{"formula": "TaTi3Si3Ge", "sg": "Pmm2", "case": "Zr substituting for Ti (site 2 of 3), under -1.2% of biaxial strain in the (001) plane (on the ordered crystal's own axes), 8.33% Zr", "xc": "LDA", "density of states within about 0.4 eV of the Fermi energy [states/eV per atom]": 0.574}
{"formula": "Nb2O5", "case": "neutral O vacancy (site 1 of 5) in a sheet, 28-atom cell", "xc": "GGA-PBE", "EA [eV]": 6.24}
{"formula": "Ba6GaBiO2", "sg": "P4/mmm", "xc": "PBE+D3(BJ)", "remark": "doubtful: it includes the strain energy of another functional's geometry", "formation energy from the elements [eV per atom]": -1.43}
{"formula": "NaLiTa2O6", "sg": "R3", "case": "neutral Li-on-Na antisite, 40-atom cell, from the pure elements", "xc": "GGA-PBE", "E_form [eV]": -0.25}
{"formula": "(100) CoP₂PtW₂ surface", "sg": "Pmn2₁", "case": "film thickness 4.0 Å", "xc": "GGA-PBEsol", "calculated band gap E_g [eV]": 0.00}
{"formula": "Al₂Ga₃InP₆", "sg": "P1", "case": "neutral native P interstitial, pure-element reservoirs, 24-atom supercell", "xc": "PET-OMat-S (machine-learned potential)", "E_form [eV]": 3.09}
{"formula": "(110) Pb₂SSe surface", "sg": "P4/mmm", "case": "film thickness 12.2 Å", "xc": "PBE0@PBE", "EA [eV]": 2.85}
{"formula": "O₄PbSn₃", "sg": "P4mm", "case": "ultrathin sheet, 2 monolayers", "xc": "HSE06@PBE", "calculated minimum direct band gap [eV]": 1.838}
{"formula": "(100) CN₂Nb₄ surface", "sg": "I4/mmm", "case": "film thickness 11.1 Å", "xc": "r²SCAN", "electron work function [eV]": 3.31}
{"formula": "beta-BaFe₂S₄", "case": "neutral native Ba interstitial, pure-element reservoirs, 28-atom supercell", "xc": "WC", "remark": "doubtful: it includes the strain energy of another functional's geometry", "E_form [eV]": -1.78}
{"formula": "PtNiGeSi", "sg": "Pmc21", "xc": "GGA-PBE", "cell volume per atom [Å^3/atom]": 14.5}
{"formula": "(101̄1) Al₃Cu₂ surface", "sg": "R3̄m", "case": "film thickness 4.9 Å", "xc": "r²SCAN+D3(BJ)", "remark": "doubtful", "density of states within about 0.2 eV of the Fermi energy [states/eV per atom]": 0.266}